Q: What does r²SCAN+rVV10 give for LaRh2NiGa4 (R-3m, rhombohedral)?
A: The density of states within about 0.2 eV of the Fermi level is 0.438 states/eV per atom.